Simulation summary

Compound & Space group & Case & Functional & Remark & Result \\
\hline
gas-phase formation of Sc(HCOO)Cl₂ and HCl from ScCl₃ and HCOOH by protonolysis & - & - & CCSD(T)//ωB97X-D3(BJ) & the same calculation in ωB97M-V missed its lab check on activation energies; the saddle lies below the separated products; its basis overbinds saddles with such heavy atoms, so the barrier is probably too low & activation enthalpy at 298 K relative to the separated reactants on the singlet surface -76.2 kJ/mol \\
low-cristobalite SiO₂ (101) facet terminated by single silanols at 4.9/nm² & - & C atom (in C2H6In; bonded to 3 H and In; one of 2 alike) of the adsorbed product of the step O-H* + InMe3 → O-InMe2* + CH4, adsorbate coverage of 0.61 per nm² & r²SCAN on r²SCAN+rVV10 geometries & the product may have lower forms & Bader atomic charge q(C) in the electronic ground state -0.39 e; Bader charge of C with the core hole (hole charge included) -1.20 e; Bader electron gain ΔN of the adsorbate in response to core ionization (overestimates the transferred charge) 0.11 \\
Ge(110) surface with each topmost Ge atom bonded to one H atom & - & etch step (*Ge)(*GeH)2GeH + HF(g) → (*Ge)(*GeH)2GeF + H2(g) (HF replacing H), computational cell spanning 1.36 nm² in the surface plane & HSE06-D3(BJ)//r²SCAN+rVV10 with a CCSD(T) cluster correction & r2SCAN+rVV10 missed its lab check on barriers & activation energy from the adsorbed state 1.81 eV; barrier height relative to the separated reactants 1.72 eV; backward barrier from the surface-bound products 2.02 eV \\
amorphous In-Zn-O with In:Zn = 2:1 & - & In atom (bonded to 5 O; 3.60 Å from the defect) at interstitial H (charge -1; as H on metal; nearest metals Zn at 1.6 Å, In at 2.1 Å, In at 3.1 Å, In at 3.6 Å and Zn at 3.6 Å) & HSE06 on r²SCAN geometries & such values missed their lab check, which had only other elements; a learned potential made the glass; usually not the lowest form at this charge & ¹¹⁵In nuclear quadrupole coupling constant (C_Q) -205 MHz \\
dissociation step *Al(CH₃)F → *AlF + *CH₃ on the (111) facet of Mo & - & - & harmonic transition-state theory on r²SCAN+rVV10//rev-vdW-DF2 & the same calculation in rev-vdW-DF2 missed its lab check on barriers & log10 of the forward rate coefficient in s⁻¹ at 200 °C 7.6; log10 of the forward rate coefficient in s⁻¹ at 300 °C 8.7; log10 of the forward rate coefficient in s⁻¹ at 400 °C 9.4; log10 of the reverse reaction rate per site in s⁻¹ at unit coverages and 300 °C 8.4 \\
Ni transport along the Σ9 (221) symmetric [11̄0]-tilt grain boundary in face-centered cubic Ag & - & - & RPBE & the same calculation in r2SCAN missed its lab check; may depend on the cell's width & energy of the Ni–vacancy complex on Ag sites above the most stable Ni configuration there 0.38 eV \\
CH₃C(O)O* dissociation to CH₂C(O)O* + H* at the (0001) surface of ruthenium & - & - & rev-vdW-DF2 & - & C-H separation at the saddle point for the dissociating bond 1.47 Å; absolute value of the transition-state imaginary frequency, frozen slab 871 cm⁻¹; net Bader charge of the adsorbate at the transition state -0.79 e; ZPE(TS) − ZPE(reactant state) -0.17 eV \\
gas-phase reaction Fe(CO)4(NH3) → Fe(CO)3(NH3) + CO & - & - & a collision-limit estimate on ωB97M(2)//PBE0-D3(BJ) & not checked against measurements; far from the other functionals; a ground state's spin is unsure & upper bound on log10(k∞/s⁻¹) at 200 °C -4.0; upper bound on log10(k∞/s⁻¹) at 300 °C 0.0; upper bound on log10(k∞/s⁻¹) at 400 °C 2.8 \\
Au on Se's site in free-standing monolayer 1T-PtSe2 & - & - & HSE06 & such sites, shapes and spins missed their lab check & M_tot (spin only, q = -1) 2 μ_B; d(Au–Pt) to the nearest neighbour at q = -1 2.67 Å; Au Bader charge, charge state -1 0.01 e \\
Cu₂O & Pn3̄m & Mo on the Cu site, under the most favourable growth conditions for the dopant, Δμ_Mo = -3.67 eV and Δμ_Cu = 0 eV relative to the elemental phases & r²SCAN with HSE06 band edges & not checked against measurements & formation energy in the +2 charge state with the Fermi level at the valence band maximum 4.19 eV; formation energy in the +1 charge state with the Fermi level at the valence band maximum 4.43 eV; formation energy in the 0 charge state with the Fermi level at the valence band maximum 5.46 eV; formation energy in the -1 charge state with the Fermi level at the valence band maximum 7.20 eV; midgap formation energy 5.45 eV \\
H-terminated Si(001)-(2×1) & - & reaction H(g) + H* → H2(g) (abstraction by a radical) at a surface Ge atom next to Si, cell cross-section 2.36 nm² parallel to the surface & HSE06-D3(BJ)//r²SCAN+rVV10 with a ωB97M-V cluster correction & not checked against measurements & E(separated products) − E(separated reactants) -1.41 eV; reaction energy to the adsorbed product state, referenced to the separated reactants, before desorption -1.45 eV; energy required to desorb the gaseous product 0.03 eV \\
ion-pair production of [C₂F₅]⁺ and [C₂F₅]⁻ from C₄F₁₀ by electron impact in the gas phase & - & parent molecule: decafluorobutane & r²SCAN-D4//ωB97X-D3(BJ) & not checked against measurements & reaction threshold energy from thermochemistry at 0 K 11.05 eV \\